DFT results

## V_O with 2 added H near the a-La2O3/a-SiO2 interface, 1.8 Å into the amorphous La2O3 from interface 1
HSE06 results
remark: one site in one model; shallow levels aren't counted; the passivant doesn't stay bonded at the defect; the defect moves or rebonds away from this site; includes a wider rearrangement of the stack; a stable charge may be missing; its depth differs with its charge
stable charge with the Fermi level at the VBM of amorphous La2O3: 4 e
stable charge with the Fermi level at the CBM of amorphous La2O3: 0.00 e